DFT results

Crystal	System	Method	Remark	Surface stress along the cell's 3.10 Å edge (positive if tensile) [N/m]	Surface stress perpendicular to the cell's 3.10 Å edge (positive if tensile) [N/m]	Magnitude of the shear surface stress along the cell's 3.10 Å edge [N/m]
a free-standing (100) film of 6 cation layers cut from body-centred tetragonal (P42/mnm) AlN	indexed on a 5.3 × 5.3 × 3.1 Å cell, bare	r2SCAN+rVV10	not checked against measurements	-2.52	-2.88	0.00